Within DFT (LDA), Co substituting for Si at the Σ9 (221)[1-10] symmetric tilt grain boundary of fluorite CoSi2 (areal solute density 0.79 atoms/nm²) (remark: a lower, rearranged form isn't counted; the functionals differ on the solute's moment) is found to have a moment on the Co solute atom of 0.00 Bohr magnetons.